OH-terminated α-cristobalite SiO$_2$(101) with 4.9 single Si-OH groups per nm², band of the O-H stretch of OH bonded to Si (one mode per cell) at the reacting site before the step O-SiH2I* + H2O → O-SiH2(OH)* + HI (earlier: SiH2I2 binds at O-H and loses I as HI), cell area 1.6 nm² by PBEsol => average length of the stretching bonds 0.970 Å